Simulation summary

Calculations on the conversion of Ta(CH3CH(CH2)CH3)Cl4* to TaCl4* plus CH3CH(CH2)CH3* on the Al3Ta(110) slab terminated by aluminum with rev-vdW-DF2 yield a tantalum-carbon distance in the activated complex (bond being broken) of 3.16 Å, a modulus of the imaginary harmonic frequency of the transition structure on a rigid slab of 52 1/cm, a Bader charge on the adsorbate in the transition state (net) of -2.37 e and a ZPE difference between transition state and initial state of -0.04 eV.